Calculated properties

Hf3Mn2Si4 (C2/m); r²SCAN; bulk modulus B_0: 133 GPa